DFT results

| Crystal | Space group | System | Method | ¹¹⁵In nuclear quadrupole coupling constant [MHz] | Electric field gradient asymmetry parameter | Voronoi spin population of the atom [electrons] | s-orbital spin population in the atom's PAW sphere [electrons] | PAW-sphere p spin population of the atom [electrons] | Integrated d spin density inside the atomic PAW sphere [electrons] |
|---|---|---|---|---|---|---|---|---|---|
| bixbyite In2O3 | Ia-3 | N on O's site next to Sn on In's site, charge +1, spin 1/2, on the In site with 6 O at a mean 2.18 Å, about C1 symmetry, nucleus: In with 5 O at 2.09 to 2.24 Å and 1 N at 2.51 Å, 2.51 Å from the atom with the most spin | hybrid DFT (HSE06) | -156 | 0.38 | 0.013 | -0.007 | 0.001 | 0.013 |